Relaxed structures from a DFT study of interstitial O at the Sb core of the 30° Shockley partial in GaSb (F-43m)

They can include metastable forms and reference structures, such as a clean host or a free molecule. Learned potentials proposed many of the starting structures, and made any amorphous part.

The defect in the dipole's cell (Ga288OSb288), relaxed in r2SCAN:
577
Lattice="23.1983 -21.2788 1.0439 21.9976 21.2788 -0.9209 0 0 17.3492" pbc="T T T"
Sb 13.529 10.188 -0.385
Ga 31.078 11.068 -0.315
Sb 18.619 6.639 -0.195
Sb 26.136 6.622 -0.163
Ga 21.127 7.511 -0.161
Ga 28.63 7.504 -0.222
Sb 21.09 10.164 -0.175
Sb 28.596 10.155 -0.227
Ga 23.595 11.038 -0.171
Ga 16.053 11.061 -0.247
Sb 16.072 13.722 -0.219
Ga 26.083 14.567 -0.165
Sb 23.72 3.083 -0.076
Ga 18.699 3.985 -0.123
Ga 26.211 3.97 -0.105
Sb 23.585 13.692 -0.132
Ga 18.595 14.598 -0.143
Sb 26.09 17.217 -0.08
Sb 18.654 17.255 -0.055
Ga 21.175 18.152 -0.026
Sb 14.011 -0.477 0.137
Ga 23.833 0.43 0.053
Ga 16.459 0.455 0.057
Ga 14.031 -3.138 0.297
Ga 29.065 -3.098 0.264
Sb 31.691 -7.505 0.433
Sb 34.226 -3.879 0.434
Ga 11.602 -6.801 0.493
Ga 34.21 -6.565 0.536
Sb 11.612 -4.183 0.49
Sb 9.079 -7.58 0.637
Ga 6.579 -3.196 0.791
Ga 36.771 -3.037 0.929
Sb 6.6 -0.537 0.98
Ga 4.188 0.461 1.058
Sb 44.587 -0.46 1.183
Ga 42.113 0.445 1.246
Sb 4.473 3.112 1.338
Sb 36.931 -0.391 1.406
Ga 6.994 4.012 1.446
Sb 7.168 6.663 1.475
Ga 37.315 4.058 1.621
Sb 37.354 6.697 1.656
Ga 9.72 7.497 1.694
Sb 34.832 3.22 1.824
Ga 32.364 7.566 1.797
Sb 32.344 10.205 1.824
Ga 12.256 11.094 1.754
Sb 12.526 3.068 1.919
Sb 29.892 6.635 1.936
Sb 14.841 6.651 1.868
Sb 17.324 10.186 1.937
Sb 10.365 -0.631 1.988
Ga 14.987 4 2.01
Ga 29.953 3.979 2.005
Sb 22.384 6.625 2.017
Ga 17.353 7.531 1.959
Ga 24.884 7.504 2.007
Sb 24.848 10.157 1.995
Ga 27.347 11.037 1.951
Ga 19.838 11.058 1.992
Sb 19.841 13.714 2.03
Sb 27.336 13.687 1.984
Ga 22.351 14.594 2.048
Sb 32.519 -0.438 2.131
Sb 19.961 3.093 2.074
Sb 27.47 3.086 2.067
Ga 22.46 3.971 2.08
Sb 22.391 17.25 2.138
Ga 24.895 18.144 2.119
Sb 25.134 -0.456 2.211
Ga 20.1 0.443 2.242
Ga 27.626 0.433 2.168
Ga 22.757 -17.267 2.347
Sb 17.612 -0.448 2.285
Ga 12.757 0.444 2.265
Sb 20.255 -18.167 2.38
Sb 22.829 -14.612 2.428
Ga 25.34 -13.727 2.44
Ga 22.83 -6.641 2.439
Sb 22.77 -3.988 2.369
Ga 17.753 -3.101 2.393
Ga 25.273 -3.107 2.374
Ga 17.847 -13.706 2.493
Sb 17.852 -11.056 2.519
Sb 25.367 -11.069 2.471
Ga 20.35 -10.175 2.471
Ga 27.882 -10.188 2.516
Sb 20.328 -7.523 2.454
Sb 27.876 -7.529 2.491
Ga 15.313 -6.655 2.532
Sb 15.27 -4.002 2.476
Sb 30.352 -3.981 2.477
Ga 32.861 -3.055 2.53
Ga 30.391 -6.641 2.575
Ga 10.338 -3.227 2.602
Sb 32.938 -11.101 2.687
Ga 12.848 -10.209 2.656
Sb 12.83 -7.564 2.684
Sb 35.475 -7.504 2.74
Ga 34.807 0.707 2.659
Ga 7.835 -6.723 2.831
Sb 7.855 -4.084 2.893
Ga 38.008 -6.655 2.983
Ga 8.101 0.448 2.982
Sb 38.061 -3.993 3.071
Ga 40.609 -3.127 3.168
Sb 3.025 -0.467 3.231
Ga 0.556 0.451 3.294
Sb 40.883 -0.472 3.401
Ga 38.418 0.395 3.503
Sb 8.445 3.064 3.491
Sb 38.535 3.087 3.732
Ga 36.111 7.565 3.843
Ga 11.025 3.891 3.915
Sb 11.003 6.579 3.895
Ga 33.628 4.171 3.984
Sb 33.592 6.778 3.977
Ga 13.527 7.503 4.005
Sb 13.52 10.181 3.952
Ga 31.099 11.05 4.022
Sb 18.615 6.634 4.146
Ga 28.641 7.516 4.111
Sb 28.603 10.166 4.109
Ga 16.043 11.062 4.092
Sb 16.058 13.728 4.124
Sb 16.221 3.092 4.205
Sb 31.213 3.09 4.156
Ga 18.718 3.98 4.239
Ga 26.214 3.968 4.231
Sb 26.148 6.623 4.172
Ga 21.124 7.512 4.179
Sb 21.095 10.168 4.162
Ga 23.601 11.049 4.167
Sb 23.606 13.706 4.202
Ga 18.582 14.596 4.202
Ga 26.11 14.592 4.171
Sb 26.157 17.251 4.248
Ga 31.277 0.408 4.311
Sb 23.725 3.086 4.26
Sb 18.631 17.253 4.298
Ga 21.149 18.148 4.322
Sb 21.397 -0.451 4.396
Sb 28.808 -0.458 4.392
Ga 16.306 0.442 4.431
Ga 23.883 0.435 4.373
Sb 23.957 -18.164 4.527
Ga 21.51 -3.103 4.528
Sb 13.803 -0.48 4.545
Ga 19.016 -17.27 4.57
Ga 26.463 -17.26 4.562
Sb 19.081 -14.613 4.643
Sb 26.587 -14.605 4.616
Ga 21.58 -13.724 4.607
Sb 21.597 -11.067 4.638
Ga 24.103 -10.184 4.636
Sb 24.087 -7.529 4.617
Ga 26.598 -6.653 4.645
Ga 19.075 -6.643 4.624
Sb 19.018 -3.991 4.559
Sb 26.543 -3.998 4.566
Ga 14.014 -3.127 4.647
Ga 29.049 -3.102 4.608
Ga 29.113 -13.719 4.682
Sb 29.152 -11.056 4.703
Ga 16.604 -10.177 4.698
Sb 16.581 -7.529 4.687
Sb 14.118 -11.079 4.79
Ga 31.681 -10.178 4.827
Sb 31.696 -7.502 4.77
Ga 11.546 -6.641 4.842
Sb 34.244 -3.881 4.768
Ga 34.217 -6.567 4.869
Sb 11.52 -3.968 4.85
Sb 9.078 -7.583 4.981
Ga 6.668 -3.145 5.097
Ga 36.812 -3.08 5.245
Sb 6.913 -0.477 5.206
Ga 34.896 0.701 5.172
Ga 4.411 0.449 5.335
Sb 44.495 -0.462 5.56
Ga 42.02 0.448 5.638
Sb 4.597 3.107 5.628
Sb 37.178 -0.462 5.688
Ga 7.149 3.976 5.66
Sb 7.194 6.642 5.796
Ga 37.341 4.065 5.916
Sb 37.362 6.703 5.99
Ga 9.725 7.5 6.021
Sb 34.873 3.199 6.073
Ga 12.257 11.099 6.091
Sb 12.328 3.026 6.191
Sb 14.807 6.62 6.208
Ga 32.358 7.571 6.182
Sb 32.345 10.206 6.185
Ga 14.858 3.954 6.301
Ga 29.945 3.982 6.303
Sb 29.885 6.637 6.275
Ga 17.329 7.507 6.296
Ga 24.888 7.503 6.339
Sb 17.312 10.168 6.269
Sb 24.848 10.155 6.331
Ga 19.83 11.046 6.326
Ga 27.345 11.031 6.29
Sb 27.329 13.681 6.328
Sb 32.747 -0.379 6.412
Sb 19.981 3.091 6.42
Sb 27.465 3.085 6.406
Ga 22.474 3.973 6.424
Sb 22.389 6.625 6.353
Sb 19.845 13.704 6.361
Ga 22.356 14.592 6.378
Ga 24.916 18.154 6.434
Ga 20.133 0.44 6.541
Sb 22.409 17.25 6.461
Sb 17.653 -0.457 6.563
Sb 25.099 -0.46 6.577
Ga 27.576 0.432 6.551
Sb 20.228 -18.165 6.732
Ga 22.73 -17.262 6.706
Sb 22.766 -3.99 6.713
Ga 17.76 -3.108 6.72
Ga 25.267 -3.11 6.714
Sb 22.821 -14.607 6.772
Ga 17.853 -13.701 6.826
Ga 25.332 -13.715 6.783
Sb 25.366 -11.058 6.811
Ga 20.35 -10.174 6.812
Sb 20.325 -7.522 6.798
Sb 27.885 -7.516 6.829
Ga 22.826 -6.643 6.781
Sb 15.279 -4.012 6.802
Sb 30.375 -3.958 6.808
Ga 12.574 0.42 6.76
Sb 17.852 -11.052 6.859
Ga 27.884 -10.177 6.86
Ga 15.322 -6.664 6.86
Ga 30.405 -6.623 6.908
Ga 32.889 -3.015 6.851
Sb 32.944 -11.099 7.021
Ga 12.851 -10.218 6.959
Sb 12.838 -7.578 6.953
Sb 35.47 -7.501 7.082
Ga 10.308 -3.257 7.135
Ga 7.821 -6.726 7.168
Ga 38 -6.65 7.334
Sb 7.818 -4.086 7.255
Sb 38.039 -3.986 7.439
Ga 40.58 -3.116 7.519
Sb 3.1 -0.454 7.478
Ga 7.937 0.478 7.493
Ga 0.624 0.455 7.563
Sb 10.291 -0.666 7.748
Sb 40.753 -0.452 7.798
Ga 38.27 0.486 7.942
Sb 8.398 3.091 7.864
Sb 38.499 3.145 8.086
Sb 10.989 6.581 8.234
Ga 36.109 7.571 8.18
Ga 10.984 3.895 8.275
Ga 33.644 4.008 8.297
Sb 33.628 6.665 8.305
Ga 13.514 7.502 8.344
Sb 13.519 10.18 8.287
Sb 28.597 10.152 8.447
Ga 16.045 11.053 8.426
Ga 31.079 11.061 8.358
Sb 16.18 3.087 8.503
Sb 31.179 3.119 8.483
Sb 18.614 6.637 8.479
Sb 26.138 6.621 8.511
Ga 21.125 7.511 8.513
Ga 28.631 7.501 8.452
Sb 21.091 10.166 8.499
Ga 23.597 11.044 8.504
Sb 16.069 13.717 8.455
Sb 23.593 13.7 8.541
Ga 18.592 14.594 8.53
Ga 26.093 14.584 8.509
Ga 31.406 0.476 8.555
Sb 23.73 3.081 8.601
Ga 18.684 3.984 8.553
Ga 26.219 3.969 8.571
Sb 26.117 17.24 8.588
Sb 18.652 17.252 8.618
Ga 21.173 18.151 8.645
Sb 28.914 -0.448 8.689
Ga 16.465 0.449 8.735
Ga 23.835 0.428 8.728
Sb 24.008 -18.162 8.838
Ga 26.534 -17.267 8.849
Sb 14.021 -0.481 8.824
Sb 21.346 -0.454 8.75
Ga 19.003 -17.264 8.92
Sb 26.6 -14.609 8.939
Ga 21.576 -13.719 8.948
Sb 19.004 -3.989 8.903
Sb 26.554 -3.986 8.901
Ga 21.499 -3.105 8.869
Ga 29.065 -3.097 8.939
Sb 19.074 -14.607 8.985
Ga 29.128 -13.739 9.005
Sb 21.599 -11.063 8.976
Sb 29.158 -11.071 9.035
Ga 16.593 -10.182 9.039
Ga 24.105 -10.179 8.976
Sb 16.566 -7.531 9.032
Sb 24.095 -7.524 8.955
Ga 19.061 -6.642 8.966
Ga 26.605 -6.642 8.98
Ga 14.037 -3.144 8.978
Sb 14.094 -11.058 9.132
Sb 31.691 -7.503 9.108
Sb 34.224 -3.878 9.108
Ga 31.681 -10.181 9.161
Ga 11.611 -6.826 9.173
Ga 34.209 -6.564 9.21
Sb 11.627 -4.213 9.18
Sb 9.083 -7.588 9.309
Ga 6.606 -3.136 9.441
Ga 36.769 -3.037 9.604
Sb 6.647 -0.457 9.601
Ga 4.21 0.476 9.719
Sb 44.582 -0.461 9.85
Ga 42.11 0.447 9.917
Sb 4.567 3.117 9.98
Ga 7.127 3.986 10.028
Sb 36.929 -0.391 10.081
Sb 7.184 6.648 10.148
Ga 37.311 4.059 10.298
Sb 37.352 6.698 10.332
Ga 9.72 7.503 10.363
Ga 12.258 11.098 10.428
Sb 12.37 3.045 10.508
Sb 34.829 3.22 10.501
Sb 14.82 6.636 10.538
Ga 32.365 7.566 10.473
Sb 32.344 10.204 10.501
Ga 14.88 3.976 10.629
Sb 29.893 6.634 10.612
Ga 17.338 7.517 10.632
Sb 17.314 10.175 10.609
Ga 27.344 11.033 10.623
Sb 10.368 -0.677 10.675
Sb 19.965 3.09 10.737
Sb 27.474 3.086 10.743
Ga 29.956 3.979 10.681
Sb 22.383 6.623 10.691
Ga 24.883 7.502 10.68
Sb 24.846 10.154 10.668
Ga 19.83 11.051 10.664
Sb 19.838 13.709 10.702
Sb 27.332 13.682 10.657
Ga 22.348 14.592 10.72
Sb 32.518 -0.437 10.807
Ga 27.627 0.432 10.843
Ga 22.463 3.971 10.75
Sb 22.392 17.249 10.807
Ga 24.897 18.145 10.781
Sb 25.136 -0.456 10.887
Ga 12.738 0.437 10.938
Ga 20.101 0.441 10.918
Ga 22.757 -17.265 11.017
Sb 22.772 -3.988 11.046
Ga 25.274 -3.107 11.05
Sb 17.613 -0.449 10.965
Sb 20.255 -18.166 11.053
Sb 22.831 -14.61 11.102
Ga 25.343 -13.726 11.113
Sb 25.367 -11.068 11.145
Ga 20.349 -10.174 11.148
Sb 20.328 -7.522 11.131
Ga 22.83 -6.641 11.114
Ga 17.753 -3.102 11.07
Ga 17.846 -13.705 11.169
Sb 17.851 -11.056 11.195
Ga 27.882 -10.185 11.188
Sb 27.876 -7.527 11.165
Ga 15.312 -6.656 11.211
Ga 30.392 -6.64 11.25
Sb 15.27 -4.002 11.159
Sb 30.352 -3.981 11.152
Ga 32.861 -3.055 11.205
Ga 12.849 -10.212 11.337
Ga 10.338 -3.266 11.29
Ga 34.807 0.707 11.336
Sb 32.943 -11.096 11.359
Sb 12.831 -7.568 11.372
Sb 35.476 -7.502 11.414
Ga 7.829 -6.728 11.493
Sb 7.844 -4.09 11.547
Ga 38.009 -6.654 11.657
Sb 38.062 -3.993 11.745
Ga 8.107 0.44 11.664
Ga 40.609 -3.127 11.841
Sb 3.025 -0.464 11.882
Ga 0.557 0.453 11.953
Sb 40.883 -0.472 12.073
Ga 38.418 0.395 12.177
Sb 8.458 3.059 12.173
Sb 38.535 3.087 12.406
Ga 36.111 7.565 12.521
Ga 11.028 3.895 12.605
Sb 11.005 6.581 12.563
Sb 13.521 10.182 12.626
Ga 33.627 4.172 12.662
Sb 33.592 6.779 12.654
Ga 13.529 7.503 12.682
Ga 31.097 11.056 12.695
Sb 16.195 3.091 12.825
Sb 31.213 3.09 12.834
Sb 18.609 6.631 12.817
Sb 26.148 6.623 12.845
Ga 28.641 7.517 12.786
Sb 21.089 10.162 12.835
Sb 28.602 10.167 12.783
Ga 23.595 11.041 12.84
Ga 16.044 11.062 12.766
Sb 16.059 13.728 12.798
Ga 26.098 14.574 12.844
Sb 23.725 3.086 12.932
Ga 18.7 3.976 12.885
Ga 26.214 3.969 12.905
Ga 21.119 7.507 12.851
Sb 23.596 13.696 12.876
Ga 18.583 14.596 12.875
Sb 26.131 17.228 12.917
Ga 23.884 0.435 13.048
Ga 31.278 0.408 12.987
Sb 18.634 17.254 12.97
Ga 21.152 18.149 12.991
Sb 21.398 -0.451 13.072
Sb 28.808 -0.458 13.068
Ga 16.295 0.447 13.104
Sb 23.983 -18.163 13.179
Ga 19.016 -17.27 13.242
Ga 26.501 -17.262 13.189
Sb 19.019 -3.99 13.236
Sb 26.544 -3.997 13.242
Ga 21.51 -3.103 13.204
Sb 13.788 -0.466 13.224
Sb 19.081 -14.613 13.317
Sb 26.595 -14.606 13.286
Ga 21.58 -13.723 13.279
Ga 29.119 -13.716 13.343
Sb 21.598 -11.066 13.312
Ga 24.104 -10.184 13.31
Sb 24.088 -7.529 13.292
Ga 26.598 -6.652 13.319
Ga 19.075 -6.642 13.301
Ga 14.001 -3.116 13.321
Ga 29.05 -3.102 13.284
Sb 29.155 -11.054 13.371
Ga 16.604 -10.177 13.375
Sb 16.582 -7.529 13.364
Sb 31.698 -7.503 13.444
Sb 34.245 -3.881 13.443
Sb 14.118 -11.08 13.47
Ga 31.684 -10.18 13.501
Ga 11.542 -6.634 13.526
Ga 34.219 -6.566 13.544
Sb 11.509 -3.959 13.55
Sb 9.073 -7.574 13.651
Ga 6.64 -3.2 13.754
Sb 6.853 -0.547 13.83
Ga 34.897 0.701 13.848
Ga 36.814 -3.08 13.919
Ga 4.384 0.444 13.996
Sb 44.5 -0.462 14.226
Ga 42.024 0.447 14.308
Sb 4.577 3.106 14.292
Ga 7.113 4.012 14.265
Sb 37.18 -0.462 14.363
Sb 7.199 6.663 14.464
Ga 37.343 4.063 14.591
Sb 34.875 3.199 14.749
Sb 37.363 6.701 14.665
Ga 9.741 7.499 14.698
Sb 12.411 3.067 14.843
Ga 12.261 11.099 14.767
Sb 14.819 6.631 14.882
Ga 32.356 7.576 14.857
Sb 17.317 10.175 14.944
Sb 32.342 10.212 14.859
Ga 14.922 3.968 14.955
Ga 29.943 3.984 14.979
Sb 22.387 6.625 15.025
Sb 29.884 6.639 14.95
Ga 17.338 7.516 14.971
Ga 24.887 7.502 15.013
Sb 24.847 10.155 15.004
Ga 19.833 11.049 15.001
Ga 27.345 11.033 14.964
Sb 19.844 13.706 15.036
Sb 27.328 13.682 15.002
Sb 32.748 -0.38 15.088
Sb 19.968 3.093 15.078
Sb 27.462 3.087 15.082
Ga 22.465 3.972 15.09
Ga 22.354 14.591 15.053
Sb 22.404 17.249 15.135
Ga 24.911 18.148 15.109
Sb 17.647 -0.451 15.235
Ga 20.128 0.443 15.213
Ga 27.576 0.433 15.226
Sb 25.099 -0.459 15.253
Sb 20.238 -18.166 15.398
Ga 22.744 -17.265 15.361
Sb 22.824 -14.609 15.442
Sb 22.767 -3.99 15.388
Ga 17.756 -3.103 15.393
Ga 25.268 -3.11 15.39
Ga 12.563 0.468 15.435
Ga 17.855 -13.702 15.5
Ga 25.334 -13.718 15.451
Sb 17.854 -11.053 15.534
Sb 25.368 -11.06 15.483
Ga 20.351 -10.174 15.487
Ga 27.885 -10.178 15.53
Sb 20.326 -7.522 15.473
Sb 27.886 -7.517 15.503
Ga 15.319 -6.659 15.534
Ga 22.827 -6.643 15.456
Sb 15.274 -4.006 15.472
Sb 30.376 -3.959 15.483
Ga 32.89 -3.016 15.527
Ga 12.849 -10.215 15.637
Sb 12.836 -7.573 15.632
Ga 30.406 -6.625 15.583
Sb 32.947 -11.1 15.698
Sb 35.472 -7.501 15.757
Ga 7.822 -6.716 15.843
Ga 10.282 -3.175 15.817
Sb 7.81 -4.077 15.931
Ga 38.002 -6.649 16.008
Sb 38.042 -3.985 16.113
Ga 7.77 0.327 16.149
Ga 40.584 -3.115 16.193
Sb 3.094 -0.459 16.154
Ga 0.62 0.45 16.237
Sb 10.243 -0.567 16.419
Sb 40.76 -0.452 16.471
Ga 38.275 0.484 16.616
Sb 7.942 2.936 16.556
Sb 38.506 3.143 16.759
Sb 11.007 6.595 16.919
Ga 36.109 7.57 16.854
Ga 11.284 3.936 17.04
Ga 33.643 4.009 16.971
Sb 33.628 6.666 16.978
Ga 13.527 7.515 17.021
O 9.808 2.869 17.106
Ga 31.405 0.476 17.229
Sb 16.202 3.097 17.183
Sb 31.178 3.119 17.158
Sb 21.343 -0.451 17.423
Sb 28.914 -0.448 17.364
Sb 23.996 -18.166 17.507
Ga 26.512 -17.267 17.519
Ga 21.497 -3.102 17.542
Ga 19.012 -17.266 17.589
Sb 26.594 -14.61 17.612
Ga 21.578 -13.722 17.62
Sb 21.601 -11.066 17.65
Ga 24.107 -10.181 17.65
Sb 24.096 -7.525 17.629
Ga 19.061 -6.641 17.639
Sb 19.003 -3.987 17.574
Sb 26.554 -3.987 17.576
Sb 19.077 -14.609 17.658
Ga 29.119 -13.736 17.674
Sb 29.156 -11.069 17.707
Ga 16.593 -10.181 17.712
Sb 16.566 -7.529 17.703
Ga 26.606 -6.644 17.655
Sb 14.095 -11.059 17.805
Ga 31.681 -10.183 17.836
